Calculated properties

According to MACE-MPA-0+D3(BJ) (machine-learned potential), the neutral Li interstitial (Li$_{\mathrm{i}}$) in Ga1 N3 Sc2 (P$\bar{3}$m1, No. 164) (in-plane biaxial strain of -0.5%, (0001) orientation (pseudocubic {111}), 24-atom simulation cell, elemental phases as reference) has an E$_f$ of 2.19 eV.

According to PW91, a neutral native P interstitial (P$_{\mathrm{i}}$) in Al1 Ga2 P2 Sb1 (Imm2, No. 44) (-2.25% biaxial strain in the (001) plane ({001} in the parent tetragonal cell), 30-atom supercell, referenced to the pure elements) (remark: doubtful: it includes the strain energy of another functional's geometry) has an E$_f$ of 2.98 eV.

According to PBE, a neutral Ga-site vacancy (V$_{\mathrm{Ga}}$) (site 2 of 6) in As2 Ga3 Sb1 (P3m1, No. 156) (pure-element reservoirs, 36-atom supercell) has an E$_f$ of 2.87 eV.

At the PET-OMat-S (machine-learned potential) level, a neutral W-site vacancy (V$_{\mathrm{W}}$) in Mo1 Si6 W2 (C222, No. 21) (pure-element reservoirs, 36-atom supercell) shows an E$_f$ of 2.29 eV.

At the PBE level, a neutral native Sr interstitial (Sr$_{\mathrm{i}}$) in Ba1 Nb2 O6 Sr1 (Fm$\bar{3}$m, No. 225) (pure-element reservoirs, 30-atom supercell) shows an E$_f$ of 6.24 eV.

According to PBE, a neutral Al vacancy in InAlNSb (P3m1) (36-atom cell, from the pure elements) (remark: doubtful: it includes the strain energy of another functional's geometry) has an E$_f$ of 0.62 eV.

At the r2SCAN level, a neutral In-site vacancy (V$_{\mathrm{In}}$) (site 1 of 2) in ordered In$_{0.5}$Ga$_{0.5}$As (P$\bar{4}$m2, No. 115) (pure-element reservoirs, 24-atom supercell) (remark: doubtful: it includes the strain energy of another functional's geometry) shows an E$_f$ of 3.74 eV.

At the PBEsol level, a neutral Ti-site vacancy (V$_{\mathrm{Ti}}$) in FeB-type titanium monosilicide (supercell of 32 atoms, under silicon-rich conditions) shows an E$_f$ of 1.77 eV.

According to PBEsol, a neutral Sn vacancy (site 1 of 2) in TiSn3O8 (Cmmm) (24-atom cell, from the pure elements) has an E$_f$ of 11.63 eV.

According to MACE-MPA-0 (machine-learned potential), neutral antisite Sn on the Co sublattice (Sn$_{\mathrm{Co}}$) in Heusler TiCo$_2$Sn (pure-element reservoirs, 32-atom supercell) has an E$_f$ of 3.57 eV.

At the MS2 level, a neutral Sr-site vacancy (V$_{\mathrm{Sr}}$) in Hf1 O6 Ru1 Sr2 (I4/m, No. 87) (pure-element reservoirs, 30-atom supercell) (remark: doubtful: it includes the strain energy of another functional's geometry) shows an E$_f$ of 5.94 eV.

At the PET-OMat-S (machine-learned potential) level, a neutral Mg-site vacancy (V$_{\mathrm{Mg}}$) (site 2 of 3) in β-magnesium orthosilicate (pure-element reservoirs, 28-atom supercell) shows an E$_f$ of 8.42 eV.

According to r2SCAN, neutral antisite Sc on the In sublattice (Sc$_{\mathrm{In}}$) in In1 O3 Sc1 (R32, No. 155) (pure-element reservoirs, 40-atom supercell) (remark: doubtful: it includes the strain energy of another functional's geometry) has an E$_f$ of -4.98 eV.

According to SevenNet-0+D3(BJ) (machine-learned potential), a neutral native N interstitial (N$_{\mathrm{i}}$) in Al3 N1 O3 (R$\bar{3}$m, No. 166) (pure-element reservoirs, 28-atom supercell) has an E$_f$ of 4.05 eV.

According to PBEsol, the neutral Li interstitial (Li$_{\mathrm{i}}$) in La1 Nb2 O8 Y1 (C2, No. 5) (pure-element reservoirs, 24-atom supercell) has an E$_f$ of 0.56 eV.

At the rev-vdW-DF2 level, neutral antisite Nb on the W sublattice (Nb$_{\mathrm{W}}$) (next to 4 Nb and 4 W) in Nb1 W4 (I4/mmm, No. 139) (supercell of 25 atoms, under tungsten-rich conditions) (remark: doubtful: it includes the strain energy of another functional's geometry) shows an E$_f$ of 0.14 eV.